PbLa$_{3}$VO$_{8}$ (Cmcm), T/K = 300 | DFT (r2SCAN) | median speed of heat-carrying phonons along the highest-κ direction: 1.8 km s⁻¹ | median relaxation time of heat-carrying phonons along the highest-κ direction: 7.1 ps
CuZn2(AsO4)2 (P-1), at 300 K | DFT (r2SCAN) | median group speed of heat-carrying modes in the direction of poorest heat conduction: 1.5 km s⁻¹ | median relaxation time of heat-carrying phonons along the lowest-κ direction: 11 ps
GaTe (gallium(II) telluride) (R3m), T/K = 300 | r2SCAN+rVV10 | median speed of heat-carrying phonons along the highest-κ direction: 1.6 km s⁻¹ | median relaxation time of heat-carrying phonons along the highest-κ direction: 48 ps
CsLuW$_{2}$O$_{8}$ (P2/c), T/K = 600 | DFT (r2SCAN) | median group speed of heat-carrying modes in the direction of poorest heat conduction: 0.92 km s⁻¹ | median relaxation time of heat-carrying phonons along the lowest-κ direction: 3.8 ps